Simulation summary

We ran HSE on Bi3 Br2 Cu1 Te4 (P31m) and found that its theoretical band gap Eg is 1.4 eV.
When As1 Cl6 Cs2 Tl1 (Fm3̄m) is calculated with r²SCAN, the theoretical band gap Eg is 1.7 eV.